First-principles data

gallium arsenide (GaAs), C at an interstitial site, charge +1, spin 1/2, about C2v symmetry, nucleus: As with 4 Ga at 2.43 to 2.46 Å, 5.55 Å from the atom with the most spin, mean of 4 alike | hybrid DFT (HSE06) (remark: the isotropic part lacks core polarization; in a test radical the isotropic part was over 25% off the all-electron value) | ⁷⁵As isotropic hfcc: 18.0 MHz | ⁷⁵As dipolar hyperfine coupling A_dip (A∥ = A_iso + 2A_dip): 4.25 MHz